First-principles data

Ca2ScHfAs4 (space group P2/m) / r²SCAN / stiffness matrix element C44 54.8 GPa / stiffness matrix element C55 53.6 GPa / stiffness matrix element C66 42.2 GPa / stiffness matrix element C15 -20.5 GPa / stiffness matrix element C25 21.1 GPa / stiffness matrix element C35 -0.6 GPa